Task: estimate the optPBE-vdW result for Ti6W3NiPd2 [Immm] (remark: doubtful: it includes the strain energy of another functional's geometry).
Answer: mixing enthalpy with respect to Fm-3m Ti2WNi and Fm-3m Ti2WPd 1.123 meV/atom